First-principles data

Within DD-PBE0 on HSE06 geometries, Al on Ga's site next to F on N's site in wurtzite GaN (space group P63mc) (charge +1, spin 1/2, about Cs symmetry, nucleus: F with 1 Al at 1.81 Å, part of the defect, 2.66 Å from the atom with the most spin) (remark: this charge is never the stable one) is found to have a ¹⁹F isotropic hfc constant of 1494 MHz, an anisotropic ¹⁹F hyperfine constant b (A∥ = a + 2b) of 91.3 MHz and an atomic spin population (Voronoi partitioning) of 0.132 electrons.

Within HSE06, F on O's site next to Ti on Zr's site in monoclinic ZrO2 (space group P21/c) (charge 0, spin 1/2, on the O site with 3 Zr at a mean 2.09 Å, about C1 symmetry, nucleus: F with 1 Ti at 2.14 Å and 2 Zr at 2.18 to 2.28 Å, part of the defect, 2.14 Å from the atom with the most spin) (remark: in a test radical the isotropic part was over 25% off the all-electron value) is found to have a ¹⁹F isotropic hfc constant of -8.01 MHz and an anisotropic ¹⁹F hyperfine constant b (A∥ = a + 2b) of 10.7 MHz.

A fluorine–zinc defect pair (F_O–Zn_Al) in alpha-Al2O3 (space group R-3c) (charge +1, spin 1/2, about C1 symmetry, nucleus: F with 2 Al at 1.89 to 1.96 Å, part of the defect, 2.72 Å from the atom with the most spin) was studied in r²SCAN on HSE06 geometries (remark: in a test radical the isotropic part was over 25% off the all-electron value), where its ¹⁹F isotropic hfc constant equals -17.2 MHz and its anisotropic ¹⁹F hyperfine constant b (A∥ = a + 2b) equals 1.30 MHz.

Within DD-PBE0 on HSE06 geometries, a fluorine–lutetium defect pair (F_O–Lu_Hf) in monoclinic HfO2 (space group P21/c) (charge +1, spin 1/2, on the O site with 3 Hf at a mean 2.08 Å, about C1 symmetry, nucleus: F with 2 Hf at 2.11 to 2.27 Å and 1 Lu at 2.22 Å, part of the defect, 2.8 Å from the atom with the most spin) is found to have a ¹⁹F isotropic hfc constant of 0.04 MHz, an anisotropic ¹⁹F hyperfine constant b (A∥ = a + 2b) of 4.55 MHz and an atomic spin population (Voronoi partitioning) of 0.001 electrons.